First-principles data

With PBEsol on r2SCAN geometries, we obtain for Nb interstitial in hydrogenated amorphous silicon nitride (a-SiN:H, 20 at.% H) (E_F − E_VBM = E_g/2) (remark: not checked against measurements; the glass is a bond-switching model; no lower charge was tried) an equilibrium charge state of 0.00 e. With HSE06 on r2SCAN geometries, we obtain for an added Y atom in a-La2O3 (E_F − E_VBM = E_g/2) (remark: not checked against measurements; a learned potential made the glass) an equilibrium charge state of 3 e. Calculations on N_i at the C-terminated core of the 30° Shockley partial of a basal-plane dislocation in SiC [No. 186] (4H polytype, Burgers vector 1/3⟨1-100⟩, line along ⟨11-20⟩, glide plane (0001), core structure: glide set, with its core atoms paired along the line, one defect per 12.3 Å of line) with HSE06 on r2SCAN geometries (remark: not checked against measurements) yield a lowest-formation-energy charge state in the dislocation core, E_F at midgap of 1 e, a stable q (bulk site, E_F − E_V = E_g/2) of 0.00 e, an ε(+1/-1) − E_VBM,bulk at the core of 1.80 eV, a (+3/+1) transition level above the bulk valence band maximum for the defect in bulk material of 0.67 eV, a (+1/0) transition level above the bulk valence band maximum for the defect in bulk material of 0.96 eV and a (0/-1) transition level above the bulk valence band maximum for the defect in bulk material of 1.99 eV. Calculations on an extra Co atom in amorphous silicon oxycarbide with 9% C and no H (Fermi level at mid-gap) with HSE06 on r2SCAN geometries (remark: not checked against measurements; the glass is a bond-switching model) yield an equilibrium charge state of 0.00 e. With HSE06 on r2SCAN geometries, we obtain for the Ga vacancy in the core of the Ga-core 90° Lomer dislocation in GaAs [No. 216] (Burgers vector 1/2⟨110⟩, line along ⟨110⟩, glide plane (001), core structure: 5/7 ring, one defect per 16.0 Å of line) (remark: not checked against measurements; the crystal between the cell's cores is strongly sheared; a neighbour fills the vacancy at the core or in the bulk) a thermodynamically stable defect charge state at the core, E_F at 47% of the band gap above the VBM of 3 e, an equilibrium charge state q in the bulk for E_F = E_VBM + 47% of E_g of -2 e, a (+3/+1) transition level above the bulk valence band maximum for the defect in bulk material of 0.19 eV, a (+1/-2) transition level above the bulk valence band maximum for the defect in bulk material of 0.51 eV and a (-2/-3) transition level above the bulk valence band maximum for the defect in bulk material of 0.71 eV. With PBEsol on r2SCAN geometries, we obtain for an extra strontium atom in phosphosilicate glass with a 1:8 P-to-Si ratio (E_F − E_VBM = E_g/2) (remark: not checked against measurements; the glass is a bond-switching model) an equilibrium charge state of 2 e. With HSE06 on r2SCAN geometries, we obtain for Si-site Al at a perfect (undissociated) screw dislocation in Si [No. 227] (Burgers vector 1/2⟨110⟩, line along ⟨110⟩, core structure: glide set, reconstructed with a double period, one defect per 15.4 Å of line) (remark: not checked against measurements) a lowest-formation-energy charge state in the dislocation core, E_F at midgap of -1 e and a stable q (bulk site, E_F − E_V = E_g/2) of -1 e. With HSE06 on r2SCAN geometries, we obtain for O_i at the 30° Ga-core Shockley partial in GaSb [No. 216] (Burgers vector 1/6⟨112⟩, line along ⟨110⟩, glide plane (111), core structure: glide set, with its core atoms paired along the line, one defect per 17.3 Å of line) (remark: not checked against measurements; an electronic state is unsure) a lowest-formation-energy charge state in the dislocation core, E_F at midgap of 0.00 e and a stable q (bulk site, E_F − E_V = E_g/2) of 0.00 e. With DD-PBE0 on r2SCAN geometries, we obtain for an interstitial Bi atom in porous organosilicate glass (SiCOH) with two methyls per three Si atoms (E_F − E_VBM = E_g/2) (remark: not checked against measurements; the glass is a bond-switching model) an equilibrium charge state of 0.00 e. With HSE06 on r2SCAN geometries, we obtain for As on P's site at the P core of the 90° Shockley partial in InP [F-43m] (Burgers vector 1/6⟨112⟩, line along ⟨110⟩, glide plane (111), core structure: glide set, with the double-period reconstruction, one defect per 16.7 Å of line) (remark: not checked against measurements) a lowest-formation-energy charge state in the dislocation core, E_F at midgap of 0.00 e and a stable q (bulk site, E_F − E_V = E_g/2) of 0.00 e. With DD-PBE0 on r2SCAN geometries, we obtain for an extra Y atom in amorphous silicon oxycarbide with 9% C and no H (Fermi level at mid-gap) (remark: not checked against measurements; the glass is a bond-switching model) an equilibrium charge state of 1 e. Calculations on Ca interstitial in hydrogenated amorphous silicon (a-Si:H, 10 at.% H) (E_F − E_VBM = E_g/2) with HSE06 on r2SCAN geometries (remark: not checked against measurements; a learned potential made the glass; no lower charge was tried) yield an equilibrium charge state of 0.00 e. With HSE06 on r2SCAN geometries, we obtain for germanium on the gallium sublattice at a threading edge dislocation with b = 1/3⟨11-20⟩ in GaN [No. 186] (Burgers vector 1/3⟨11-20⟩, line along [0001], glide plane (1-100), core structure: 8 ring, one defect per 10.4 Å of line) (remark: not checked against measurements) a lowest-formation-energy charge state in the dislocation core, E_F at midgap of 1 e, a stable q (bulk site, E_F − E_V = E_g/2) of 1 e and an ε(+1/-1) − E_VBM,bulk at the core of 2.04 eV. Calculations on an added Ni atom in a-Ta2O5 (E_F − E_VBM = E_g/2) with DD-PBE0 on r2SCAN geometries (remark: not checked against measurements; a learned potential made the glass) yield an equilibrium charge state of 2 e. Calculations on interstitial Ge in a-C:H (36 at.% H) (E_F − E_VBM = E_g/2) with HSE06 on r2SCAN geometries (remark: not checked against measurements; the glass is a bond-switching model; no lower charge was tried) yield an equilibrium charge state of 0.00 e. With PBEsol on r2SCAN geometries, we obtain for an interstitial Mn impurity in hydrogenated silicon carbonitride dielectric (amorphous SiCN:H, [H] = 39 at.%) (E_F − E_VBM = E_g/2) (remark: not checked against measurements; the glass is a bond-switching model; no lower charge was tried) an equilibrium charge state of 0.00 e. Calculations on an extra iridium atom in phosphosilicate glass with a 1:8 P-to-Si ratio (E_F − E_VBM = E_g/2) with HSE06 on r2SCAN geometries (remark: not checked against measurements; the glass is a bond-switching model) yield an equilibrium charge state of 0.00 e. Calculations on an extra Ir atom in amorphous Zn2SiO4 (Fermi level at mid-gap) with DFT-r2SCAN (remark: not checked against measurements; a learned potential made the glass) yield an equilibrium charge state of 1 e. Calculations on an extra Mo atom in amorphous Y2O3 (Fermi level at mid-gap) with r2SCAN+rVV10 on r2SCAN geometries (remark: not checked against measurements; a learned potential made the glass) yield an equilibrium charge state of 3 e. With HSE06 on r2SCAN geometries, we obtain for an added Mg atom in a-ZrO2 (E_F − E_VBM = E_g/2) (remark: not checked against measurements; a learned potential made the glass) an equilibrium charge state of 2 e. Calculations on B-site Ti at a perfect (undissociated) screw dislocation in BN [No. 216] (b = 1/2⟨110⟩, ξ ∥ ⟨110⟩, lowest-energy core among those found, 10.2 Å of line per defect) with HSE06 on r2SCAN geometries (remark: not checked against measurements) yield a lowest-formation-energy charge state in the dislocation core, E_F at midgap of 1 e, a stable q (bulk site, E_F − E_V = E_g/2) of 1 e, an ε(+1/0) − E_VBM,bulk at the core of 2.94 eV, a (+1/0) transition level above the bulk valence band maximum for the defect in bulk material of 3.24 eV and a (0/-1) transition level above the bulk valence band maximum for the defect in bulk material of 5.45 eV. With DD-PBE0 on r2SCAN geometries, we obtain for an extra nickel atom in phosphosilicate glass with a 1:8 P-to-Si ratio (E_F − E_VBM = E_g/2) (remark: not checked against measurements; the glass is a bond-switching model) an equilibrium charge state of 1 e. Calculations on an extra Ge atom in amorphous In2O3 (Fermi level at mid-gap) with HSE06 on r2SCAN geometries (remark: not checked against measurements; a learned potential made the glass; the cell was lower at charge +3, which isn't counted) yield an equilibrium charge state of 4 e. Calculations on an extra Y atom in amorphous sp²-bonded BN (Fermi level at mid-gap) with DD-PBE0 on r2SCAN geometries (remark: not checked against measurements; the glass is a bond-switching model) yield an equilibrium charge state of 1 e. With r2SCAN+rVV10 on r2SCAN geometries, we obtain for an added La atom in a-GeO2 (E_F − E_VBM = E_g/2) (remark: not checked against measurements; a learned potential made the glass) an equilibrium charge state of 1 e. With PBEsol on r2SCAN geometries, we obtain for an added Y atom in a-Ta3N5 (E_F − E_VBM = E_g/2) (remark: not checked against measurements; a learned potential made the glass) an equilibrium charge state of 3 e. With HSE06 on r2SCAN geometries, we obtain for substitutional Ge on the C site at the Lomer dislocation core in C [No. 227] (Burgers vector 1/2⟨110⟩, line along ⟨110⟩, glide plane (001), core structure: 5/7 ring, one defect per 10.1 Å of line) (remark: not checked against measurements; the crystal between the cell's cores is strongly sheared) a lowest-formation-energy charge state in the dislocation core, E_F at midgap of 0.00 e and a stable q (bulk site, E_F − E_V = E_g/2) of 0.00 e. Calculations on Cu interstitial at the perfect screw (0°) dislocation in ZnSe [No. 216] (b = 1/2⟨110⟩, ξ ∥ ⟨110⟩, lowest-energy core among those found, 16.0 Å of line per defect) with HSE06 on r2SCAN geometries (remark: not checked against measurements) yield a lowest-formation-energy charge state in the dislocation core, E_F at midgap of 1 e, a stable q (bulk site, E_F − E_V = E_g/2) of 1 e and an ε(+1/-1) − E_VBM,bulk at the core of 2.07 eV. With r2SCAN+rVV10 on r2SCAN geometries, we obtain for an added Ag atom in a-Zr2Al2O7 (E_F − E_VBM = E_g/2) (remark: not checked against measurements; a learned potential made the glass) an equilibrium charge state of 1 e. Calculations on an added Co atom in a-Y2Si2O7 (E_F − E_VBM = E_g/2) with HSE06 on r2SCAN geometries (remark: not checked against measurements; a learned potential made the glass) yield an equilibrium charge state of 2 e. Calculations on an added Be atom in a-Si3N4 (E_F − E_VBM = E_g/2) with HSE06 on r2SCAN geometries (remark: not checked against measurements; a learned potential made the glass; no lower charge was tried; the guest binds to a flaw of the glass in some cells) yield an equilibrium charge state of 0.00 e. With DFT-r2SCAN, we obtain for an extra Co atom in amorphous HfAl2O5 (Fermi level at mid-gap) (remark: not checked against measurements; a learned potential made the glass) an equilibrium charge state of 2 e.